First-principles data

1. bare tetragonal SrTiO3(001), TiO2-ended, recoil ejection of Sr from the surface, kick along the outward normal to the Sr atom, which has 12 Sr-O bonds to the surface and lies 1.85 Å below the highest atom, 1.21 nm² cell at 0 K, one trajectory after a recoil of 21.69 eV: r2SCAN molecular dynamics surface-normal KE of Sr (t = 139.5 fs) 2.74 eV, surface-normal KE of Sr (t = 160.5 fs) 2.19 eV, surface-normal KE of Sr (t = 184.5 fs) 1.86 eV